ScAlPb4Nb2O12 (Amm2, no. 38) by HSEsol (remark: doubtful: it includes the strain energy of another functional's geometry) → formation energy referenced to the Pmm2 phases of ScPb2NbO6 and AlPb2NbO6 -7.772 meV per atom